Task: estimate the r2SCAN+rVV10 with HSE06 band edges result for 1L-WSe2/1L-SbI3.
Answer: CBO (WSe2 − SbI3) 0.508 eV